{"compound": "monoclinic sodium palladium chloride Na₂PdCl₅", "space_group": "C2/m", "system": "wavelength: 633, thickness: 10", "method": "r2SCAN+rVV10, from the optical spectrum", "Drude plasma frequency [eV]": 2.39}